We ran r2SCAN on an iron dopant on an iridium site (site 1 of 2) in Ir2P2Sr (P32) (1 in 18) and found that its ΔE_sub is 1.14 eV.